First-principles data

## initially clean AlN(101̄0) after adsorption of 13.0 H atoms per nm², 0.93 nm² supercell
r²SCAN+rVV10 results
highest occupied level of the slab's upper half (relative to vacuum): -7.42 eV